* stannite Cu2ZnGeS4 (I-42m), neutral Ge vacancy, 32-atom cell: DFT (PBEsol) calculated widest band gap in the vicinity of the Fermi level 0.345 eV, calculated HOMO-LUMO energy gap ΔEHL 0.000 eV; vs experimental value: undoped Cu2ZnGeS4 (stannite, I-42m): band gap 2.25 eV (300 K, direct)